Computed values

Q: What does DD-PBE0 on HSE06 geometries give for C on O's site next to Cl on O's site in alpha-Al2O3 [R-3c] (charge 0, spin 1/2, about C1 symmetry, nucleus: Al with 5 O at 1.86 to 2.08 Å and 1 C at 1.90 Å, 1.9 Å from the atom with the most spin) (remark: the isotropic part lacks core polarization)?
A: The ²⁷Al isotropic hyperfine coupling constant is -16.7 MHz and the ²⁷Al anisotropic hyperfine constant b (A∥ = a + 2b) is 3.81 MHz.

Q: What does PBEsol on HSE06 geometries give for Mo on Al's site in wurtzite AlN [P63mc] (charge +2, spin 1/2, about Cs symmetry, nucleus: Al with 4 N at 1.86 to 1.96 Å, 3.08 Å from the atom with the most spin, mean of 2 alike) (remark: the isotropic part lacks core polarization)?
A: The ²⁷Al isotropic hyperfine coupling constant is 27.5 MHz and the ²⁷Al anisotropic hyperfine constant b (A∥ = a + 2b) is 1.83 MHz.